Simulation summary

r²SCAN+D3(BJ) gives BeS (P-3m1) (-3% biaxial strain in the (0001) plane) (remark: without LO-TO splitting) a highest phonon wavenumber at q = 0 (without LO–TO splitting) of 662 cm⁻¹.

PET-OMat-S (machine-learned potential) predicts that monoclinic ordered Hf$_{2}$In$_{0.5}$Ga$_{0.5}$ (C2/m) (remark: without LO-TO splitting) has a highest phonon wavenumber at q = 0 (without LO–TO splitting) of 181 cm⁻¹.

r²SCAN gives Ga7P2As2Sb3 (R3m) (remark: without LO-TO splitting) a highest phonon wavenumber at q = 0 (without LO–TO splitting) of 356 cm⁻¹.

PET-MAD-S 1.6+D3(BJ) (machine-learned potential) gives orthorhombic Li$_{2}$NaRh$_{3}$Sn$_{3}$Zr$_{3}$ (Imm2) (9 GPa) (remark: without LO-TO splitting) a highest phonon wavenumber at q = 0 (without LO–TO splitting) of 404 cm⁻¹.

r²SCAN predicts that NaAgPtCl6 (P312) (remark: without LO-TO splitting) has a highest phonon wavenumber at q = 0 (without LO–TO splitting) of 331 cm⁻¹.

MACE-MPA-0 (machine-learned potential) gives monoclinic C$_{2}$Sc$_{2}$Ti (C2/c) (remark: without LO-TO splitting) a highest phonon wavenumber at q = 0 (without LO–TO splitting) of 584 cm⁻¹.

PBEsol gives tetragonal ordered BaGa$_{0.5}$Al$_{3.5}$ (P$\bar{4}$m2) (remark: without LO-TO splitting) a highest phonon wavenumber at q = 0 (without LO–TO splitting) of 347 cm⁻¹.

PBEsol predicts that orthorhombic Cd$_{2}$Hg$_{2}$MgS$_{5}$ (Imm2) (at the lattice parameters of MgHg$_{2}$Zn$_{2}$S$_{5}$) (remark: without LO-TO splitting) has a highest phonon wavenumber at q = 0 (without LO–TO splitting) of 415 cm⁻¹.

PBEsol gives monoclinic distrontium diphosphate (Sr$_{2}$P$_{2}$O$_{7}$) (C2/m) (remark: without LO-TO splitting) a highest phonon wavenumber at q = 0 (without LO–TO splitting) of 1065 cm⁻¹.

MACE-MPA-0 (machine-learned potential) predicts that Ti2GaO (R3m) (remark: without LO-TO splitting) has a highest phonon wavenumber at q = 0 (without LO–TO splitting) of 396 cm⁻¹.

HSE06 gives tetragonal Ag$_{2}$NiW (P4/mmm) (remark: without LO-TO splitting) a highest phonon wavenumber at q = 0 (without LO–TO splitting) of 255 cm⁻¹.

HSE06 gives Y3Ru2Au (P4/mmm) (+3% uniaxial strain along [100], other dimensions held) (remark: without LO-TO splitting) a highest phonon wavenumber at q = 0 (without LO–TO splitting) of 210 cm⁻¹.

PBEsol gives trigonal GaIn$_{2}$N$_{3}$ (P$\bar{3}$m1) (remark: without LO-TO splitting) a highest phonon wavenumber at q = 0 (without LO–TO splitting) of 558 cm⁻¹.

rVV10 gives rhombohedral Si$_{2}$Y$_{3}$ (R$\bar{3}$m) (remark: without LO-TO splitting) a highest phonon wavenumber at q = 0 (without LO–TO splitting) of 280 cm⁻¹.

r²SCAN predicts that tetragonal Al$_{2}$Ni$_{3}$PdTi$_{2}$ (P$\bar{4}$m2) (applied [001]–[100] shear of +3%) (remark: without LO-TO splitting) has a highest phonon wavenumber at q = 0 (without LO–TO splitting) of 357 cm⁻¹.

PBEsol predicts that Mg2Si2PSbAs2 (C2) (+3% biaxial strain in the (001) plane) (remark: without LO-TO splitting) has a highest phonon wavenumber at q = 0 (without LO–TO splitting) of 423 cm⁻¹.

PET-MAD-S 1.6 (machine-learned potential) gives Fr6S2IBr (P-6m2) (remark: without LO-TO splitting) a highest phonon wavenumber at q = 0 (without LO–TO splitting) of 249 cm⁻¹.

r²SCAN gives Ba2GaTaO6 (Fm-3m) (remark: without LO-TO splitting) a highest phonon wavenumber at q = 0 (without LO–TO splitting) of 789 cm⁻¹.

r²SCAN gives tilasite (AsCaFMgO$_{4}$) (4 GPa) (remark: without LO-TO splitting) a highest phonon wavenumber at q = 0 (without LO–TO splitting) of 883 cm⁻¹.

PBEsol predicts that monoclinic Ba$_{2}$CaPbTe$_{4}$ (P2/m) (remark: without LO-TO splitting) has a highest phonon wavenumber at q = 0 (without LO–TO splitting) of 166 cm⁻¹.

PBEsol gives rhombohedral Ca$_{3}$S$_{8}$SnSr$_{3}$ (R$\bar{3}$m) (+1.5% uniaxial strain parallel to [11$\bar{2}$0]) (remark: without LO-TO splitting) a highest phonon wavenumber at q = 0 (without LO–TO splitting) of 266 cm⁻¹.

PBEsol predicts that KBiTi2O6 (P4mm) (remark: without LO-TO splitting) has a highest phonon wavenumber at q = 0 (without LO–TO splitting) of 760 cm⁻¹.

PET-OMAD-S (machine-learned potential) gives trigonal ordered ZnSe$_{0.125}$Te$_{0.875}$ (P3m1) (-3% isotropic strain within the (10$\bar{1}$0) plane) (remark: without LO-TO splitting) a highest phonon wavenumber at q = 0 (without LO–TO splitting) of 231 cm⁻¹.

r²SCAN predicts that chalcopyrite silver thioaluminate (I$\bar{4}$2d) (1.5 GPa) (remark: without LO-TO splitting) has a highest phonon wavenumber at q = 0 (without LO–TO splitting) of 454 cm⁻¹.